According to HSE06, Si on Hf's site next to Ti on Hf's site in monoclinic HfO2 (P21/c) (charge +1, spin 1/2, about C1 symmetry, nucleus: Hf with 7 O at 2.01 to 2.35 Å, 2.35 Å from the atom with the most spin) (remark: a lower, rearranged state exists; the isotropic part lacks core polarization) has an isotropic ¹⁷⁷Hf hyperfine coupling a of -22.2 MHz and an axial ¹⁷⁷Hf hyperfine coupling b (A∥ = a + 2b) of -0.97 MHz.